First-principles data

formula & space group & system & functional & remark & rigid work of separation (both faces together, unrelaxed) [J/m²] & peak traction (in rigid separation, estimated at r2SCAN's peak opening) [GPa] \\
\hline
VSi$_2$ (vanadium disilicide) & #180 & cleavage along the (10$\bar{1}$1) plane, C40-type, non-planar (corrugated) cut, the halves interpenetrating by 0.03 Å, both faces Si-terminated & r2SCAN+rVV10 on r2SCAN geometries & not checked against measurements; r2SCAN probably overstates the clean faces' magnetism; this cut was chosen for its relaxed work, and a flat one may break fewer bonds & 5.48 & 36.8 \\